{"formula": "ordered Mg0.5Zn0.5O", "sg": "P3m1", "case": "conduction-band electrons", "xc": "HSE06 with spin–orbit coupling", "S (900 K, doping 1e+18 cm⁻³) [μV K⁻¹]": -486, "S (900 K, doping 1e+19 cm⁻³) [μV K⁻¹]": -290, "S (900 K, doping 1e+20 cm⁻³) [μV K⁻¹]": -120}
{"formula": "ZnRh2Se4", "sg": "Fd-3m", "case": "holes", "xc": "HSE06 with spin–orbit coupling", "S (900 K, doping 1e+18 cm⁻³) [μV K⁻¹]": 303, "S (900 K, doping 1e+19 cm⁻³) [μV K⁻¹]": 576, "S (900 K, doping 1e+20 cm⁻³) [μV K⁻¹]": 384, "S (900 K, doping 1e+21 cm⁻³) [μV K⁻¹]": 180}
{"formula": "GeO", "sg": "Pmn21", "case": "electrons", "xc": "r2SCAN with spin–orbit coupling", "S (900 K, doping 1e+18 cm⁻³) [μV K⁻¹]": -659, "S (900 K, doping 1e+19 cm⁻³) [μV K⁻¹]": -465, "S (900 K, doping 1e+20 cm⁻³) [μV K⁻¹]": -270, "S (900 K, doping 1e+21 cm⁻³) [μV K⁻¹]": -106}
{"formula": "CdBeSe2", "sg": "Cm", "case": "conduction-band electrons", "xc": "r2SCAN with spin–orbit coupling", "S (900 K, doping 1e+18 cm⁻³) [μV K⁻¹]": -425, "S (900 K, doping 1e+19 cm⁻³) [μV K⁻¹]": -234, "S (900 K, doping 1e+20 cm⁻³) [μV K⁻¹]": -87}
{"formula": "ordered Ga0.5Al0.5N", "sg": "Pmc21", "case": "positive charge carriers (holes)", "xc": "r2SCAN with spin–orbit coupling", "S (900 K, doping 1e+18 cm⁻³) [μV K⁻¹]": 802, "S (900 K, doping 1e+19 cm⁻³) [μV K⁻¹]": 604, "S (900 K, doping 1e+20 cm⁻³) [μV K⁻¹]": 407, "S (900 K, doping 1e+21 cm⁻³) [μV K⁻¹]": 216}
{"formula": "Sc2MoO6", "sg": "P42/mnm", "case": "conduction-band electrons", "xc": "HSE06 with spin–orbit coupling", "S (900 K, doping 1e+18 cm⁻³) [μV K⁻¹]": -795, "S (900 K, doping 1e+19 cm⁻³) [μV K⁻¹]": -597, "S (900 K, doping 1e+20 cm⁻³) [μV K⁻¹]": -399, "S (900 K, doping 1e+21 cm⁻³) [μV K⁻¹]": -209}
{"formula": "tetragonal strontium carbide", "sg": "I4/mmm", "case": "conduction-band electrons", "xc": "r2SCAN with spin–orbit coupling", "S (900 K, doping 1e+18 cm⁻³) [μV K⁻¹]": -620, "S (900 K, doping 1e+19 cm⁻³) [μV K⁻¹]": -423, "S (900 K, doping 1e+20 cm⁻³) [μV K⁻¹]": -230, "S (900 K, doping 1e+21 cm⁻³) [μV K⁻¹]": -78}
{"formula": "BaLa2ZnO5", "sg": "I4/mcm", "case": "holes", "xc": "HSE06 with spin–orbit coupling", "S (900 K, doping 1e+18 cm⁻³) [μV K⁻¹]": 740, "S (900 K, doping 1e+19 cm⁻³) [μV K⁻¹]": 542, "S (900 K, doping 1e+20 cm⁻³) [μV K⁻¹]": 348, "S (900 K, doping 1e+21 cm⁻³) [μV K⁻¹]": 171}
{"formula": "dipotassium molybdate (K2MoO4)", "sg": "C2/m", "case": "conduction-band electrons", "xc": "HSE06 with spin–orbit coupling", "S (900 K, doping 1e+18 cm⁻³) [μV K⁻¹]": -782, "S (900 K, doping 1e+19 cm⁻³) [μV K⁻¹]": -584, "S (900 K, doping 1e+20 cm⁻³) [μV K⁻¹]": -386, "S (900 K, doping 1e+21 cm⁻³) [μV K⁻¹]": -193}
{"formula": "MgGeSb2", "sg": "I-42d", "case": "electrons", "xc": "r2SCAN with spin–orbit coupling", "remark": "The undoped crystal's own electrons and holes change the coefficient by 10 μV/K or more up to 10¹⁸ per cm³ at 600 K and up to 10¹⁹ at 900 K, and the second set's often at heavier doping and lower temperature too. Those values hang on the gap, and on giving electrons and holes the same relaxation time. r2SCAN usually makes a gap too narrow. HSE06 gives these bands a gap of 0.87 eV", "S (900 K, doping 1e+18 cm⁻³) [μV K⁻¹]": -199, "S (900 K, doping 1e+19 cm⁻³) [μV K⁻¹]": -456, "S (900 K, doping 1e+20 cm⁻³) [μV K⁻¹]": -294, "S (900 K, doping 1e+21 cm⁻³) [μV K⁻¹]": -123}
{"formula": "Cu2ZnSiSe2S2", "sg": "Fmm2", "case": "conduction-band electrons", "xc": "r2SCAN with spin–orbit coupling", "S (900 K, doping 1e+18 cm⁻³) [μV K⁻¹]": -463, "S (900 K, doping 1e+19 cm⁻³) [μV K⁻¹]": -276, "S (900 K, doping 1e+20 cm⁻³) [μV K⁻¹]": -153}
{"formula": "C4H10CaN2O10", "sg": "C2/c", "case": "conduction-band electrons", "xc": "r2SCAN with spin–orbit coupling", "remark": "The electrons are so heavy that they may hop rather than move in bands, which the calculation assumes", "S (900 K, doping 1e+18 cm⁻³) [μV K⁻¹]": -782, "S (900 K, doping 1e+19 cm⁻³) [μV K⁻¹]": -584, "S (900 K, doping 1e+20 cm⁻³) [μV K⁻¹]": -385, "S (900 K, doping 1e+21 cm⁻³) [μV K⁻¹]": -185}